| crystal | symmetry | experiment | theory | modulus of elasticity in shear [GPa] | Young's modulus E [GPa] |
|---|---|---|---|---|---|
| T2-V5SiB2 | - | - | r2SCAN meta-GGA | 187 | 444 |
| trigonal Hf3TaAl2C2 | P3m1, trigonal | - | r2SCAN+rVV10 | 121 | 291 |
| Cs7Fe4F15 | P21/c | - | r2SCAN+U | 14 | 37 |
| hexagonal TlY3N2 | P63/mmc, hexagonal | - | r2SCAN meta-GGA | 69 | 170 |
| beta-V4As3 | - | - | GGA-PBEsol | 87 | 224 |
| tetragonal CdIn2F4 | I4/mmm, tetragonal | - | r2SCAN+rVV10 | 23 | 59 |
| Ti16Fe15Sb | Fm-3m | - | r2SCAN meta-GGA | 56 | 142 |
| cubic ZrNiBi | F-43m, cubic | - | r2SCAN+rVV10 | 48 | 127 |
| Cs2WO4 | C2/m | - | r2SCAN+rVV10 | 9 | 25 |
| Hf2BBi | P63/mmc | - | r2SCAN+rVV10 | 64 | 163 |
| cubic ZrIr7 | Fm-3m, cubic | - | r2SCAN meta-GGA | 202 | 503 |
| monoclinic Re2RhPt8 | C2/m, monoclinic | - | r2SCAN meta-GGA | 119 | 314 |
| monoclinic ScTa5C5 | Cm, monoclinic | - | r2SCAN meta-GGA | 179 | 437 |
| Ba3Ag4Cd4 | Immm | - | r2SCAN meta-GGA | 10 | 27 |
| rhombohedral Sc4P3Te | R-3m, rhombohedral | - | r2SCAN+rVV10 | 66 | 160 |
| trigonal Zn18NiW17N36 | P3m1, trigonal | - | r2SCAN meta-GGA | 113 | 299 |
| tetragonal Th4Pd15Tl | P4/m, tetragonal | - | r2SCAN meta-GGA | 58 | 153 |
| rhombohedral VMo31O48 | R3, rhombohedral | - | r2SCAN+U | 59 | 161 |
| C15 HfNi2 | Fd-3m | - | GGA-PBEsol | 94 | 243 |
| A15 Cr | - | Cr (Im-3m): Young's modulus 279.1 GPa (isotropic); Cr (bcc, Im-3m): shear modulus 117 GPa | r2SCAN meta-GGA | 125 | 325 |
| tetragonal Sc2Rh5SiB2 | P4/mbm, tetragonal | - | r2SCAN meta-GGA | 109 | 281 |
| tetragonal ZrNiAu | I4mm, tetragonal | - | r2SCAN meta-GGA | 56 | 152 |
| tetragonal SrAu2Ga2 | P4/nmm, tetragonal | - | r2SCAN meta-GGA | 24 | 65 |
| monoclinic BaS2 | C2/c, monoclinic | - | r2SCAN meta-GGA | 14 | 38 |